Calculated properties

## AlAsGa2Sb2 (#8), neutral Al_i, 36-atom simulation cell, with respect to the elemental phases
SevenNet-l3i5 (machine-learned potential) results
formation energy: 1.05 eV

## Ge3Si3N8 (P-6), neutral H interstitial, 28-atom cell, from the pure elements
r²SCAN results
remark: doubtful: it includes the strain energy of another functional's geometry
formation energy: 2.98 eV

## C2MoSi (#186), neutral H_i, 32-atom simulation cell, with respect to the elemental phases
GGA-PBE results
formation energy: 0.06 eV

## pyrite-type GeO2, neutral V_Ge, oxygen-rich, 24 atoms/cell
PBE+D3(BJ) results
remark: doubtful: it includes the strain energy of another functional's geometry
formation energy: 5.29 eV

## CuPt-ordered Ga2PAs (R3m), neutral Ga-on-As antisite, 28-atom cell, from the pure elements
WC results
formation energy: 2.15 eV

## Cd5ZnS6 (P3m1), neutral S vacancy (site 4 of 6), 48-atom cell, from the pure elements
revPBE+D3(BJ) results
remark: doubtful: it includes the strain energy of another functional's geometry
formation energy: 3.42 eV

## Al4InSb5 (#1), neutral V_Sb (site 3 of 5), 30-atom simulation cell, with respect to the elemental phases
AM05 results
remark: doubtful: it includes the strain energy of another functional's geometry
formation energy: 2.83 eV

## Ti (#225), neutral V_Ti, 27-atom simulation cell, with respect to the elemental phases
BLYP results
remark: doubtful: it includes the strain energy of another functional's geometry
formation energy: 1.46 eV
observed: Ti (P63/mmc): vacancy formation energy = 1.27 eV

## Pb2STe (#166), neutral S_Te, 28-atom simulation cell, with respect to the elemental phases
GGA-PBE results
formation energy: -0.13 eV

## GeO8Si3 (#12), neutral V_O (site 1 of 3), 36-atom simulation cell, with respect to the elemental phases
GGA-PBE results
formation energy: 4.94 eV

## Ga2Li4PdPt (#160), neutral Ga_Pt, 32-atom simulation cell, with respect to the elemental phases
LDA results
remark: doubtful: it includes the strain energy of another functional's geometry
formation energy: 1.03 eV

## In3NPAs (Imm2), neutral In vacancy (next to 2 N and 2 P), 30-atom cell, from the pure elements
GGA-PBE results
remark: doubtful: it includes the strain energy of another functional's geometry
formation energy: 2.91 eV

## HfTiC2 (R-3m), neutral Hf vacancy, 28-atom cell, from the pure elements
GGA-PBE results
formation energy: 8.68 eV

## Ge2SiSn (#160), neutral Sn_Si (site 2 of 2), 32-atom simulation cell, with respect to the elemental phases
LAK results
remark: doubtful: it includes the strain energy of another functional's geometry
formation energy: 0.26 eV

## Al2As3B (#156), neutral V_Al (site 1 of 2), 24-atom simulation cell, with respect to the elemental phases
MACE-MPA-0 (machine-learned potential) results
formation energy: 2.19 eV

## GeHfO8TiZr (#82), neutral V_Ge, 60-atom simulation cell, with respect to the elemental phases
GGA-PBE results
remark: doubtful: it includes the strain energy of another functional's geometry
formation energy: 10.37 eV

## Ge5N8Si (#82), neutral V_Ge (site 1 of 2), 28-atom simulation cell, with respect to the elemental phases
SevenNet-0 (machine-learned potential) results
formation energy: 8.31 eV

## 9R-SZn (#160), neutral V_S (site 1 of 3), sulfur-rich, 24 atoms/cell
SevenNet-0 (machine-learned potential) results
formation energy: 3.98 eV

## Al2NP (P3m1), neutral P interstitial, under -2% of biaxial strain in the (0001) plane (on the ordered crystal's own axes), 36-atom cell, from the pure elements
r²SCAN results
remark: doubtful: it includes the strain energy of another functional's geometry
formation energy: 2.51 eV

## willemite-II Si3N4 (I-43d), neutral Li interstitial, 28-atom cell, from the pure elements
GGA-PBE results
remark: doubtful: it includes the strain energy of another functional's geometry
formation energy: 4.63 eV

## Cd6SSe5 (#156), neutral V_Cd (site 6 of 6), 36-atom simulation cell, with respect to the elemental phases
PBE+D3 results
remark: doubtful: it includes the strain energy of another functional's geometry
formation energy: 3.16 eV

## GeSi7 (#6), neutral Ge_Si (site 1 of 7), germanium-rich, 32 atoms/cell
SevenNet-0 (machine-learned potential) results
formation energy: -0.03 eV

## Al3As4In2Sb (#160), neutral V_As (site 3 of 4), 30-atom simulation cell, with respect to the elemental phases
MACE-MPA-0+D3(BJ) (machine-learned potential) results
formation energy: 1.97 eV

## Ga4SSe2Te (#156), neutral Ga_Se (site 1 of 2), 32-atom simulation cell, with respect to the elemental phases
PBE+D3(BJ) results
remark: doubtful
formation energy: 2.79 eV